Simulation summary

Task: estimate the rev-vdW-DF2 result for an adlayer of hfac on Ru(0001) (1.59 nm² cell, hfac: hexafluoroacetylacetonate) (remark: not checked against measurements; a forced packing, past saturation).
Answer: mean energy of formation per adspecies at a surface density of 3.8 nm⁻², relative to H2O, CH4, HF and H2 gases 9.26 eV and mean energy of formation per adspecies at a surface density of 4.4 nm⁻², relative to H2O, CH4, HF and H2 gases 9.84 eV

Q: What does r2SCAN+rVV10//rev-vdW-DF2 give for the SiH3(ads) layer on C49-TiSi2(021) (Si-term., a < c < b) (cell cross-section 1.36 nm^2) (remark: not checked against measurements; at best metastable in rev-vdW-DF2)?
A: The ΔE_f per adsorbate at 7.4 nm^-2 vs. SiH4(g) and H2(g), mean is -0.51 eV.

Task: estimate the rev-vdW-DF2 result for cyclopentadienyl on the Mo(111) surface (cell cross-section 1.2 nm^2) (remark: not checked against measurements; a forced packing, past saturation).
Answer: ΔE_f per adsorbate at 5.0 nm^-2 vs. CH4(g) and H2(g), mean 4.94 eV and ΔE_f per adsorbate at 5.8 nm^-2 vs. CH4(g) and H2(g), mean 8.62 eV

Task: estimate the rev-vdW-DF2 result for an adlayer of SiH on Ni/Si-terminated NiSi(111) (1.16 nm² cell) (remark: not checked against measurements).
Answer: ΔE_f per adsorbate at 0.9 nm^-2 vs. SiH4(g) and H2(g), mean -1.02 eV, ΔE_f per adsorbate at 2.6 nm^-2 vs. SiH4(g) and H2(g), mean -1.02 eV, ΔE_f per adsorbate at 7.8 nm^-2 vs. SiH4(g) and H2(g), mean -0.48 eV, ΔE_f per adsorbate at 10.4 nm^-2 vs. SiH4(g) and H2(g), mean -0.41 eV and ΔE_f per adsorbate at 12.1 nm^-2 vs. SiH4(g) and H2(g), mean -0.32 eV

Task: estimate the rev-vdW-DF2 result for CH3C on Rh(211) (cell cross-section 1.07 nm^2) (remark: a forced packing, past saturation).
Answer: ΔE_f per adsorbate at 12.2 nm^-2 vs. CH4(g) and H2(g), mean 2.10 eV

Q: What does r2SCAN+rVV10//rev-vdW-DF2 give for an adlayer of MeCp on Ir(211) (1.09 nm² cell) (remark: not checked against measurements; a forced packing, past saturation)?
A: The ΔE_f per adsorbate at 3.7 nm^-2 vs. CH4(g) and H2(g), mean is 5.27 eV.

Task: estimate the optB88-vdW//rev-vdW-DF2 result for a layer of Mo adatoms on the Si-terminated (10-11) surface of hexagonal MoSi2 (cell cross-section 1.07 nm^2) (remark: not checked against measurements).
Answer: E_form per adsorbate (mean, 0.9 nm⁻², μ_Mo = bulk Mo) 1.04 eV

Q: What does optB88-vdW//rev-vdW-DF2 give for an adlayer of atomic B on Ni(111) (0.85 nm² cell) (remark: not checked against measurements; the surface itself rearranges; may be far too high, as forms that rebuild the surface were set aside; the thin slab's top layer has slid)?
A: The ΔE_f per adsorbate at 15.3 nm^-2 vs. BH3(g) and H2(g), mean is -1.06 eV.

Q: What does r2SCAN+rVV10//rev-vdW-DF2 give for P/Mo5Si3(110) adlayer system with atomic P on the Si termination (cell cross-section 1.01 nm^2) (remark: not checked against measurements)?
A: The ΔE_f per adsorbate at 15.9 nm^-2 vs. PH3(g) and H2(g), mean is -0.34 eV, the ΔE_f per adsorbate at 16.9 nm^-2 vs. PH3(g) and H2(g), mean is -0.30 eV and the ΔE_f per adsorbate at 17.9 nm^-2 vs. PH3(g) and H2(g), mean is -0.24 eV.

Task: estimate the r2SCAN+rVV10//rev-vdW-DF2 result for atomic Co overlayer on CoSi2(110) with both Co and Si exposed (cell cross-section 1.21 nm^2) (remark: not checked against measurements).
Answer: E_form per adsorbate (mean, 0.8 nm⁻², μ_Co = bulk Co) -1.08 eV, E_form per adsorbate (mean, 2.5 nm⁻², μ_Co = bulk Co) -1.17 eV and E_form per adsorbate (mean, 4.9 nm⁻², μ_Co = bulk Co) -0.95 eV

Task: estimate the rev-vdW-DF2 result for rhodium adatom layer on the RhAl(110) surface exposing both aluminum and rhodium (cell cross-section 1.01 nm^2) (remark: not checked against measurements).
Answer: E_form per adsorbate (mean, 1.0 nm⁻², μ_Rh = bulk Rh) 1.04 eV and E_form per adsorbate (mean, 15.8 nm⁻², μ_Rh = bulk Rh) 0.24 eV